Computed values

GGA-PBE run on Sr₂Pt₅Cd₅ (Amm2) finished: electronic DOS in a window of about ±0.4 eV centered on the Fermi energy = 0.411 states/eV per atom
DFT-LDA run on Hf₃ZrTi₂N₆ (P-1) finished: electronic DOS in a window of about ±0.4 eV centered on the Fermi energy = 0.369 states/eV per atom